compound & space group & system & method & remark & result & experiment \\
\hline
CoNiAl2 & P4/mmm & - & vdW-DF-C09 & - & density of states N(E) averaged over approximately EF ± 0.4 eV 0.525 states/eV per atom; spin polarization ratio near the Fermi energy 8.17 %; maximum atom-resolved spin moment 0.440 Bohr magnetons & - \\
SnS2 & - & sheet & PBE+D3(BJ) & - & E_vac − E_CBM 5.44 eV & - \\
thortveitite-type indium disilicate & - & (1 1 0)-oriented surface, 10.5 Å film & HSE06@PBE & - & ionization potential (IP) 8.65 eV & - \\
LaY3Se4 & Pm-3m & Sr substituting for La, 1 in 4 & LDA & - & substitution energy 0.02 eV & - \\
ordered Cd0.5Zn0.5S & P3m1 & neutral zinc self-interstitial, 36-atom cell, from the pure elements & PBEsol & - & E_f 2.19 eV & - \\
vanadium disulfide (VS2) & P-3m1 & isolated sheet, 1 layer & PBE+D3(BJ) & - & theoretical electronic band gap 0.00 eV & - \\
Ba2YInTe5 & P2_1 & antimony atom occupying a tellurium lattice site (next to 2 Y), 1 in 20 & r2SCAN+D3(BJ) & - & total spin moment per cell 1 Bohr magnetons; maximum atom-resolved spin moment 0.355 Bohr magnetons & - \\
SnSi2 & Cm & - & PET-OMAD-S (machine-learned potential) & - & ΘD (elastic) 326.7 K & - \\
AgHf2Sb3 & P-4m2 & - & PBEsol & doubtful: the average over energy may be far from the value at the Fermi level itself, and can even change the other way & density of states N(E) averaged over approximately EF ± 0.4 eV 0.488 states/eV per atom & - \\
TaMo2SbN2 & P4mm & - & PBEsol & - & density of states N(E) averaged over approximately EF ± 0.2 eV 0.445 states/eV per atom & - \\
ZrNbCN & P4/mmm & V substituting for Zr, 12.5% V & PBE & - & unit-cell edge length a 3.209 Å; unit cell dimension c 4.493 Å; average nearest-neighbor distance at the 6-coordinate dopant site 2.194 Å; volume change per atom -1.919 % & - \\
rock-salt InN & Fm-3m & - & LDA (VWN) & - & density of states N(E) averaged over approximately EF ± 0.2 eV 0.037 states/eV per atom & - \\
NiTi2 & Fm-3m & (111) surface, 10.0 Å film & PBEsol & - & density of states N(E) averaged over approximately EF ± 0.2 eV 1.747 states/eV per atom & - \\
Cd4Se3Te & Pmm2 & - & r²SCAN & - & V/N 30.4 Å³/atom & - \\
In3Al2P3As2 & Cm & - & PET-MAD-S 1.6 (machine-learned potential) & - & bulk elastic modulus 66 GPa & - \\
columbite titania & - & (1 0 0)-oriented surface, 4.6 Å film & PBE & - & E_surf 0.99 J/m² & TiO2 (rutile, P42/mnm): mean surface energy = 2.2 J/m² (anhydrous surface) \\
indium(III) antimonide (InSb) & - & (1 1 0)-oriented surface, 18.8 Å film & PBE & - & ionization potential (IP) 4.50 eV & ionisation energy = 4.77 eV (single crystal, (110) face, 300 K, p-type, 5e14 cm-3, photoelectric emission) \\
WMo2AlN4 & P1 & - & PBE & - & density of states N(E) averaged over approximately EF ± 0.4 eV 0.404 states/eV per atom & - \\
ordered Sb2Se1.5Te1.5 & Cm & isolated sheet, 2 layers & r²SCAN & - & theoretical Eg^dir 0.511 eV & - \\
bismuth tantalate (BiTaO4) & I4_1/amd & (1 1 0)-oriented surface, 10.5 Å film & HSE06@PBE & - & E_vac − E_CBM 3.86 eV & - \\
β-Ga2O3 & C2/m & (100) surface, 17.7 Å film & PBE & doubtful: it includes the strain energy of another functional's geometry & E_surf 0.38 J/m² & - \\
Ba2MnO3 & C2/c & neutral missing manganese atom, 24-atom cell, from the pure elements & r2SCAN+rVV10 & not the ground state; doubtful: it includes the strain energy of another functional's geometry & E_f 2.00 eV & - \\
ScInO3 & R-3 & (0001)-oriented surface, 14.3 Å film & PBEsol & - & E_surf 1.24 J/m² & - \\
NbMo & Cmmm & (0 1 0)-oriented surface, 9.2 Å film & PET-OMat-S (machine-learned potential) & - & E_surf 2.38 J/m² & - \\